Computed values

Compound & Space group & System & Functional & DOS within ~0.4 eV of EF [states/eV per atom] \\
\hline
Lu3Pd4 & R-3 & neutral palladium monovacancy (site 2 of 3), supercell size: 28 atoms & r2SCAN & 0.465 \\
Ti6Ga2C & P-62m & neutral H interstitial, 27-atom cell & HSE06 & 0.436 \\